AlPS₄ (aluminum thiophosphate) (space group P222, no. 16)
functional: PET-MAD-S 1.6+D3(BJ) (machine-learned potential)
E − E(P-42c): 22.33 meV/atom